Calculated properties

When PdPtB (P2/m) is calculated with DFT (PBEsol), the density of states within about 0.2 eV of the Fermi level is 0.267 states/eV per atom.
We ran DFT-LDA on trigonal NiCo2Hf3Si3 (P3m1) and found that its density of states within about 0.2 eV of the Fermi level is 0.313 states/eV per atom.
We ran DFT (PBEsol) on MgIr2Ge2 (Pmmn) and found that its density of states within about 0.2 eV of the Fermi level is 0.323 states/eV per atom, its shear modulus (Hill average) is 56.46 GPa, its Young's modulus (Hill average) is 150.8 GPa, its Poisson's ratio (Hill average) is 0.336, its longitudinal speed of sound in a polycrystal is 4.481 km/s and its transverse speed of sound in a polycrystal is 2.229 km/s.
When Ta6FeBi2 (P-62m) (on the lattice of Zr6FeBi2) is calculated with DFT (PBEsol), the density of states within about 0.2 eV of the Fermi level is 1.169 states/eV per atom.